With PBE, we obtain for the molybdenum nickel boride(010) surface (space group Immm) (9.0 Å film) a vacuum work function of 5.10 eV.
Calculations on the AuInSn(112̄0) surface (space group R3̄m) (4.7 Å film) with PBE yield a vacuum work function of 4.06 eV.
With PBEsol, we obtain for the (010) surface of W2Mo3 (space group Fmmm) (8.9 Å film) a vacuum work function of 4.83 eV.
Calculations on the NiAs-type molybdenum mononitride(101̄0) surface (10.0 Å film) with optB88-vdW yield a vacuum work function of 4.52 eV. In experiments on MoN (phase not stated), the work function is 5.33 eV (capacitor top electrode material).
Calculations on the CoPt(112̄0) surface (space group R3̄m) (6.6 Å film) with r²SCAN yield a vacuum work function of 4.76 eV.
With LDA, we obtain for the dihafnium silicide(101) surface (space group I4/mcm) (10.0 Å film) a vacuum work function of 3.74 eV.
Calculations on a (101̄0)-oriented slab of tantalum hemicarbide (about 8 Å thick) with PBE yield a vacuum work function of 3.69 eV.
Calculations on the CoAl₇(110) surface (space group P2/m) (7.2 Å film) with LDA yield a vacuum work function of 4.12 eV.
With r²SCAN+D3(BJ), we obtain for a sheet of PtTe (space group R-3m) (2 layers) a vacuum work function of 4.72 eV.
With rev-vdW-DF2, we obtain for an atomically thin sheet of Fe₂SSe (space group P4mm) (1 layer) (remark: doubtful) a vacuum work function of 4.96 eV.
With LDA, we obtain for the hafnium silicon selenide(100) surface (space group P4/nmm) (5.4 Å film) a vacuum work function of 4.73 eV.
Calculations on the AgIn(100) surface (space group C2/m) (12.0 Å film) with PBE yield a vacuum work function of 4.10 eV.